Simulation summary

MgCoO2 (P4/mmm) / MACE-MPA-0 (machine-learned potential) (remark: not the ground state) / lowest optical-branch frequency at the BZ center (negative for an imaginary mode) 146.3 cm-1
As4Se7 (P-1) / r²SCAN+D3(BJ) / near-Fermi-level density of states (DOS, window half-width ≈ 0.4 eV) 0.248 states/eV per atom
LiGaSSe (I212121), -1% biaxial strain in the (010) plane / DFT (PBEsol) / strain energy 0.832 meV/atom / mean biaxial stress (tension positive) -0.635 GPa
Sr2PdCuAs2 (P-6m2) / DFT (PBEsol) / ν (Hill average) 0.276 / longitudinal sound speed in the polycrystalline material 4.379 km/s / polycrystalline transverse sound velocity 2.437 km/s / ΘD (elastic) 286.6 K
PtB (I41/amd), on the lattice of NiB / DFT (r2SCAN) / ρ(300 K) 15.0 μΩ-cm
MoSbAs (Cmc21) / DFT (PBEsol) / shear modulus (VRH average) 79.29 GPa / isotropic Young's modulus in the Voigt–Reuss–Hill (VRH) scheme 198.8 GPa / ν (Hill average) 0.253 / longitudinal sound speed in the polycrystalline material 5.300 km/s / polycrystalline transverse sound velocity 3.047 km/s / ΘD (elastic) 377.8 K
yttrium(III) selenide (P-3m1) / DFT (PBEsol) / ΔEf -1.78 eV/atom
Li3LaSb2 (P-3m1) / hybrid DFT (HSE06) / volume per atom 22.9 Å3/atom